Computed values

the gas-phase reaction WCl5 + Si(OH)(OSiH3)3 → W(OSi(OSiH3)3)Cl4 + HCl, second reactant: a molecular model of a lone silanol; surface modeled: silica by PW6B95-D3(BJ)//ωB97X-D3(BJ) (remark: not checked against measurements; strong spin-orbit coupling is left out) -> reaction enthalpy at 298 K -55.5 kJ/mol
calcium-doped Hf0.5Zr0.5O2, antipolar orthorhombic phase (Pbca), 3.12% of cation sites doped, 1.56% of oxygen sites vacant as compensation, stress-free, one quasi-random Zr16Hf15CaO63 cell by r²SCAN+rVV10 -> mean Bader charge of Ca 1.58 e, mean Bader charge of Hf 2.73 e, mean Bader charge of Zr 2.69 e, mean Bader charge of O -1.36 e
gaseous GeMe3(SiH3), name: trimethyl(silyl)germane by r²SCAN-D4//ωB97X-D3(BJ) (remark: not checked against measurements) -> vertical ionization energy 9.15 eV, adiabatic ionization energy 8.31 eV
gas-phase reaction TeCl(OEt) → TeCl + OEt by a collision-limit estimate on PBE0-D3(BJ) (remark: not checked against measurements; spin-orbit coupling is treated only roughly) -> log10 of an upper bound on the high-pressure rate constant in s⁻¹ (200 °C) -4.2, log10 of an upper bound on the high-pressure rate constant in s⁻¹ (300 °C) -0.3, log10 of an upper bound on the high-pressure rate constant in s⁻¹ (400 °C) 2.5